GGA-PBEsol gives ThBi (R-3m) a density of states N(E) averaged over approximately EF ± 0.2 eV of 1.062 states/eV per atom and a mean Fermi speed of 5.464 10⁵ m/s.
GGA-PBEsol gives Rh2CuAl3 (P4/mmm) a density of states N(E) averaged over approximately EF ± 0.2 eV of 0.239 states/eV per atom, a polycrystalline shear modulus in the Voigt-Reuss-Hill approximation of 91.97 GPa, an E_Hill of 235.8 GPa, an elastic constant C11 of 286.7 GPa, an elastic constant C12 of 130.4 GPa and an elastic constant C13 of 136.6 GPa.
HISS predicts that BaNbAs₂ (R3̄m, No. 166) (cell parameters taken from BaNbP₂) has a density of states N(E) averaged over approximately EF ± 0.2 eV of 0.480 states/eV per atom and a mean Fermi speed of 4.862 10⁵ m/s.
LDA predicts that calcium iridate (P6₃22, No. 182) (external pressure of 6 GPa) has a density of states N(E) averaged over approximately EF ± 0.2 eV of 0.506 states/eV per atom.
LDA predicts that MnFe₂MgN (P4/mmm, No. 123) (+2% biaxial (001) strain at constant perpendicular cell length) has a density of states N(E) averaged over approximately EF ± 0.2 eV of 0.921 states/eV per atom, a degree of spin polarisation around EF of -12.73 %, a maximum spin magnetic moment on a single atom of 1.261 μB, an E_MCA (positive: easy axis, negative: easy plane) of -0.037 meV atom⁻¹, a magnetocrystalline anisotropy energy density (positive for an easy axis) of -0.563 MJ/m³ and a μ_orb of the most magnetic element of 0.025 μB.
GGA-PBEsol gives L12 NbCo₃ (uniaxial strain ε = -0.8% along [001]) a density of states N(E) averaged over approximately EF ± 0.2 eV of 0.935 states/eV per atom, a mean Fermi speed of 2.704 10⁵ m/s, a strain energy Es of 0.660 meV atom⁻¹ and a uniaxial tensile stress (negative in compression) of -2.268 GPa.
GAM predicts that TaNb2W4Ti (R-3m) has a density of states N(E) averaged over approximately EF ± 0.2 eV of 0.933 states/eV per atom.
revTPSS predicts that Ga₂B₃NSb₄ (R3m, No. 160) has a density of states N(E) averaged over approximately EF ± 0.2 eV of 0.282 states/eV per atom.
HSE predicts that Hf4ZrN4 (I4/m) (-1.5% biaxial strain in the (001) plane, other dimensions held) (remark: doubtful: the average over energy may be far from the value at the Fermi level itself, and can even change the other way) has a density of states N(E) averaged over approximately EF ± 0.2 eV of 0.355 states/eV per atom.
r2SCAN+D3(BJ) gives 6R-tantalum(IV) sulfide (under +1.2% shear between [112̄0] and [0001]) a density of states N(E) averaged over approximately EF ± 0.2 eV of 0.563 states/eV per atom, a strain energy Es of 0.135 meV atom⁻¹ and a shear component of the stress tensor of 0.201 GPa.
PBEsol+SOC gives Cs₂LiMnI₆ (P3̄m1, No. 164) a density of states N(E) averaged over approximately EF ± 0.2 eV of 0.314 states/eV per atom, a maximum spin magnetic moment on a single atom of 3.892 μB and a maximum on-site orbital magnetic moment (absolute value) of 0.072 μB.
r2SCAN+rVV10 predicts that TiPdAu (I4mm) (-3% uniaxial strain along [110], other dimensions held) has a density of states N(E) averaged over approximately EF ± 0.2 eV of 0.444 states/eV per atom and a mean Fermi speed of 4.205 10⁵ m/s.